Calculated properties

[DFT-r2SCAN] Rb2BaCu (space group P-3m1, No. 164): D_calc = 2.58 g/cm³, signed distance to the hull of all other phases (positive above) = 32 meV/atom, atomisation energy per atom = 1.84 eV/atom, N(EF) = 0.82 per eV per atom
[DFT-r2SCAN] TaVMo2 (space group Fm-3m, No. 225): B0 = 237 GPa
[DFT-r2SCAN] HfWRe2N6(001) (space group C2221, No. 20) (remark: may be polar): γ_surf = 3.23 J/m2
[r2SCAN+U] PbMnGeO5 (space group Pbam, No. 55): ΔHf = -1.71 eV/atom
[DFT-r2SCAN] Sr2LaNb4SbO8 (space group P21/m, No. 11): ΔHf = -2.68 eV/atom
[DFT-r2SCAN] CaBe2Zn9 (space group I41/amd), (001) surface: γ_surf = 1.28 J/m2
[DFT-r2SCAN] Zr3Zn4Al5 (space group Pmmm, No. 47): modulus of rigidity = 84 GPa, modulus of elasticity in tension = 200 GPa
[DFT-r2SCAN] LiMgGeSi2N5 (space group P21, No. 4): B0 = 170 GPa
[DFT-r2SCAN] KVS2 (space group R-3m, No. 166): B0 = 56 GPa
[Boltzmann equation in r2SCAN+rVV10] Mg3VS4 (space group P-6m2, No. 187) (remark: without scattering by spins): ratio of maximum to minimum directional lattice thermal conductivity at 300 K from the Boltzmann transport equation with the r2SCAN functional = 1.46, smallest eigenvalue of the κL tensor at 300 K (r2SCAN-BTE) = 5.94 W/(m·K), average κ_lat (r2SCAN+vdW, 300 K) = 7.8 W/(m·K)
[Boltzmann equation in PET-OMat, on a structure that the potential relaxed and DFT didn't] ZnNiO2 (space group P3m1, No. 156), temperature: 300: average κL at 300 K (MLIP, BTE) = 7.46 W/(m·K), BTE-calculated κ_latt in the direction of easiest heat flow at 300 K (ML interatomic potential) = 7.86 W/(m·K), MLIP-BTE phonon thermal conductivity at 300 K, minimised over all directions = 6.66 W/(m·K), κph anisotropy ratio (max/min, 300 K, MLFF + BTE) = 1.18, direction-averaged LTC in the isotopically pure limit at 300 K (MLP-based phonon BTE) = 7.62 W/(m·K), phonon ⟨Γ/ω⟩ at 300 K (MLIP, BTE) = 3.00 %
[r2SCAN+rVV10] CdGa4Bi4S (space group R3m, No. 160): modulus of rigidity = 23 GPa, modulus of elasticity in tension = 60 GPa
[r2SCAN+rVV10] Cd2Ga4GeAs4Se4 (space group I-4m2, No. 119): ΔHf = -0.47 eV/atom
[r2SCAN+rVV10] K4GeTe4 (space group P-43n), temperature: 300: phonon thermal conductivity along the c axis at 300 K from r2SCAN Boltzmann transport calculations = 0.53 W/(m·K)
[r2SCANh] Cs2CdZnAu2Te4 (space group C222, No. 21): calculated minimum direct band gap = 2.96 eV, calculated fundamental gap including spin–orbit effects = 2.32 eV, D_calc = 6.14 g/cm³, signed distance to the hull of all other phases (positive above) = 14 meV/atom
[r2SCANh] VSbO4 (space group I41md, No. 109): ΔHf = -2.16 eV/atom
[DFT-r2SCAN] BeTaN2 (space group P63mc): D_calc = 9.53 g/cm³, signed distance to the hull of all other phases (positive above) = 165 meV/atom, atomisation energy per atom = 6.44 eV/atom, N(EF) = 0.44 per eV per atom
[Boltzmann equation in r2SCAN+rVV10] MgIn2SnAs4 (space group I-42m, No. 121): r2SCAN BTE coherent share of κ_lat at 300 K = 0.67 %, ratio of maximum to minimum directional lattice thermal conductivity at 300 K from the Boltzmann transport equation with the r2SCAN functional = 1.01, smallest eigenvalue of the κL tensor at 300 K (r2SCAN-BTE) = 12.52 W/(m·K), mode-averaged phonon linewidth normalized by frequency at 300 K in r2SCAN with van der Waals corrections = 0.9 %, directionally averaged lattice thermal conductivity κL at 300 K from the r2SCAN phonon BTE = 12.61 W/(m·K)
[r2SCAN+rVV10] Mg8Ru5Os3B32 (space group Pm, No. 6): calculated VBM–CBM gap = 0.00 eV
[DFT-r2SCAN] Ti2Nb3Co4CuGe5 (space group I-4m2, No. 119), temperature: 300: phonon thermal conductivity along the c axis at 300 K from r2SCAN Boltzmann transport calculations = 12.81 W/(m·K)
[r2SCAN+DMFT at 600 K with a fixed double counting] Ho7FeNi8Sb8 (space group F-43m, No. 216), double counting: fixed, bands: r2scan, kelvin: 600: relative change in ρ at one-tenth of the assumed scattering rate = 5 %, DMFT power factor in the paramagnetic state at 600 K = 2.2 μW/(cm K²), κe(600 K) from paramagnetic DMFT = 1.7 W/(m·K)
[DFT-HSE06] NaLiBrCl (space group R3m, No. 160): calculated VBM–CBM gap = 5.83 eV
[r2SCAN with the coupling to phonons] NdZnSi (space group P-6m2): Sommerfeld constant γ from r2SCAN = 4.87 mJ/(mol K²)
[DFT-r2SCAN] Bi2Sn2O7(100) (space group P212121, No. 19): γ_surf = 1.00 J/m2